Calculated properties

When the etch step (*Ge)(*GeF)GeF2 + HCl(g) → (*Ge)GeClF2 + *GeHF (HCl breaking the Ge-Ge chain bond; once the site has reacted with 1 F2) on Ge(110), with one F on each top Ge atom (1.36 nm² cell) is calculated with r2SCAN+rVV10, the zero-point vibrational energy (ZPVE) correction to the barrier height from the adsorbed state is -0.07 eV, the ZPE(TS) − ZPE(separated reactants) is -0.02 eV, the ΔZPE for reactant adsorption is 0.05 eV and the ΔZPE of reaction, from isolated reactants to product is 0.07 eV.
When the reaction O-SiH2(NEt2)* + NH2 → O-SiH2(NEtCHMe)* + NH3 (hydrogen abstraction by a radical; following O-H* + SiH2(NEt2)2 → O-SiH2(NEt2)* + HNEt2; the grafted Si is bonded to one O of the surface) on (101) surface of α-cristobalite SiO2 with 4.9 Q³ silanols per nm² (simulation cell of area 1.63 nm²) is calculated with r2SCAN+rVV10, the ZPE contribution to Ea (from the adsorbed state) is -0.12 eV and the zero-point correction to the adsorption energy of the unreacted molecule is 0.09 eV.